Computed values

LAK on r2SCAN geometries gives an O atom (bonded to 2 In and 1 Ga; 2.87 Å from the defect) at interstitial H (charge -1; as a hydroxyl; nearest metals Ga at 2.6 Å, Ga at 2.7 Å, Zn at 2.8 Å, In at 2.9 Å and In at 3.0 Å) in low-density non-crystalline InGaZnO4 (mass density 5.53 g/cm³) (remark: such values missed their lab check; a learned potential made the glass; metals trap two of the electrons, and in HSE06 such forms are almost never as stable as charge +1; includes a lasting rearrangement of the glass) a ¹⁷O C_Q of 4.56 MHz.